1. trigonal Al$_2$Ga$_2$N$_3$P in P3m1, no. 156, +1.6% (0001) biaxial strain: HSE12s lowest optical-branch frequency at the BZ center (negative for an imaginary mode) 82.33 cm-1
2. monoclinic Bi$_2$S$_2$ICl in Pm, no. 6: HSE06+D3(BJ) calculated band gap 2.24 eV
3. orthorhombic Ru$_4$NbTa$_3$ in Imm2, no. 44: r2SCAN meta-GGA electronic density of states near the Fermi level (within about 0.4 eV) 0.807 states/eV per atom, maximum zone-centre vibrational frequency of the computational cell 236.8 cm-1, energy relative to the composition-weighted average of TaRu and NbRu in their Cmmm forms 0.337 meV atom⁻¹
4. orthorhombic Hf$_3$GeO$_8$ in Pmmm, no. 47: r²SCAN+rVV10 cell volume per atom 11.7 Å³ per atom
5. tetragonal AgKSe in P4/nmm, no. 129, [001], [110] shear strain component = +3.6%: HSE06 hybrid DFT lowest optical-branch frequency at the BZ center (negative for an imaginary mode) 50.42 cm-1
6. Ruddlesden-Popper Ba2ZrO4 in I4/mmm, -4.5% biaxial strain in the (001) plane: DFT (PBEsol) strain energy per atom 59.86 meV atom⁻¹, mean in-plane normal stress in the tension-positive convention -14.22 GPa
7. tetragonal Co$_3$V$_2$ in I4/mmm, no. 139: r2SCAN meta-GGA cell volume per atom 11.4 Å³ per atom
8. monoclinic ScSb$_2$Se$_2$S$_2$Br in C2/m, no. 12, uniaxial [010] strain of +2%, laterally clamped: HSE06+D3(BJ) calculated minimum direct band gap 1.834 eV, strain energy per atom 3.317 meV atom⁻¹, longitudinal stress in uniaxial tension (+) or compression (−) 2.224 GPa
9. tetragonal Al$_3$AgSc$_4$ in I4/mmm, no. 139: DFT (PBEsol) lowest optical-branch frequency at the BZ center (negative for an imaginary mode) 56.92 cm-1
10. orthorhombic CuPtLa$_2$ in Amm2, no. 38: LDA (VWN) electronic density of states near the Fermi level (within about 0.2 eV) 0.955 states/eV per atom, avg. Fermi velocity v$_F$ 3.482 10⁵ m/s
11. rhombohedral YLi$_2$RbCl$_6$ in R$\bar{3}$, no. 148: PET-OMAD-S (machine-learned potential) compression modulus 16 GPa
12. ScHfCu4 in P4/mmm, on the lattice of ScHfAu4: r2SCAN meta-GGA electronic density of states near the Fermi level (within about 0.2 eV) 0.379 states/eV per atom, direction-averaged Drude plasma frequency 3.302 eV, ħω_p,ab 3.744 eV, (ρλ)_avg over directions 22.73 10⁻¹⁶ Ω m², product of resistivity and electron mean free path in the ab plane 17.15 10⁻¹⁶ Ω m²